We ran PBEsol with a finer k-mesh on r²SCAN+rVV10 geometries on polar o-phase (Pca21) ZrO2(001) with WSi2(110) top and bottom contacts shorted together (8 cation planes thick, tetragonal WSi2 strained to fit the film, abrupt single-domain model, polarization counted from cubic fluorite) (remark: the same calculation in HSE06 missed its lab check; the electrode is strained by up to 7.2%) and found that its electron barrier (interface that the polarization points away from) is 1.15 eV, its electron barrier (interface that the polarization points toward) is 1.72 eV, its hole barrier (interface that the polarization points away from) is 2.71 eV and its hole barrier (interface that the polarization points toward) is 2.14 eV.
When a short-circuited TiN(111)/Al0.67Sc0.33N(0001)/TiN(111) capacitor with a wurtzite film and Ti-terminated electrodes (10 cation planes thick, ordered alloy with zigzag chains of the rarer cation, rock-salt TiN strained to fit the film, abrupt single-domain model) is calculated with RPBE on r²SCAN+rVV10 geometries (remark: the same calculation in HSE06 missed its lab check; the electrode is strained by up to 5.6%), the electron barrier (interface that the polarization points away from) is 0.61 eV, the electron barrier (interface that the polarization points toward) is 1.62 eV, the hole barrier (interface that the polarization points away from) is 2.43 eV and the hole barrier (interface that the polarization points toward) is 1.42 eV.
When a ferroelectric o-phase (Pca21) Hf0.5Zr0.5O2 (001) layer between two grounded O-terminated IrO2 (100) contacts (8 cation planes thick, ordered alloy, rutile IrO2 strained to fit the film, abrupt single-domain model, polarization counted from cubic fluorite) is calculated with r²SCAN+rVV10 (remark: the same calculation in HSE06 missed its lab check; the film became distorted at an interface), the electron barrier (interface that the polarization points away from) is 3.57 eV, the electron barrier (interface that the polarization points toward) is 1.81 eV, the hole barrier (interface that the polarization points away from) is 1.02 eV and the hole barrier (interface that the polarization points toward) is 2.78 eV.
When a shorted capacitor of tetragonal (P4mm) KNbO3 (001) between Al(001) electrodes (17 cation planes thick, ending in KO, fcc Al strained to fit the film, abrupt single-domain model) is calculated with TASK on r²SCAN+rVV10 geometries (remark: the same calculation in HSE06 missed its lab check; an electrode reconstructed; sensitive to the k-mesh; carriers spilled into the film in r2SCAN+rVV10, so barriers and fields reflect a pinned band edge, not the interface), the electron barrier (interface that the polarization points away from) is -0.14 eV, the electron barrier (interface that the polarization points toward) is -0.41 eV, the hole barrier (interface that the polarization points away from) is 2.57 eV and the hole barrier (interface that the polarization points toward) is 2.84 eV.